compound & symmetry & theory & result \\
\hline
Cs$_2$BaNpF$_8$ & I$\bar{4}$m2 & r²SCAN & nearest neighbours (Np–F) 2.29 Å; nearest neighbours (Ba–F) 2.73 Å; nearest neighbours (Cs–F) 2.90 Å \\
CaCuAuP & P4/nmm & r²SCAN & plasma frequency 4.58 eV; rms Fermi velocity 6.54 ×10⁵ m/s; resistivity times mean free path 18.5 ×10⁻¹⁶ Ω m²; lowest plasma frequency 1.39 eV; highest plasma frequency 5.53 eV; resistivity times mean free path along best axis 13.0 ×10⁻¹⁶ Ω m² \\
Y$_3$Ir$_2$Ge$_4$ & C2/m & r²SCAN & states at Fermi level with spin-orbit coupling 0.26 per eV per atom \\
MnPt6Cu5 & P2/m & r²SCAN & calculated band gap with spin-orbit coupling 0.00 eV \\